breaking of the silicon-silicon bond in Si(OH)3-SiH3 (a molecular model of silicon) by the OH⁻ ion in water, no further explicit waters, etchant at 1 mol/L, associative path by r2SCAN-D4/SMD//B3LYP-D4 (remark: this method missed its lab check; the change with temperature is unreliable; with so few waters the separated reactants lie too high, so the etchant seems too reactive) -> log10 of the Eyring rate constant per bond (s⁻¹) at 80 °C and 1 M etchant 4.1